Within HSE06-D3(BJ)//r2SCAN+rVV10, the etch step (*NH)SiF3 + HF(g) → *NH2 + SiF4(g) (HF breaking the last Si-N back bond) on α-cristobalite SiO2(101) with 4.9 single silanols per nm² (1.63 nm² cell) (remark: the reference surface relaxed to a lower form; the saddle covers only part of the step) is found to have a theoretical electronic band gap of the thin slab in the transition structure, with surface states included of 7.52 eV.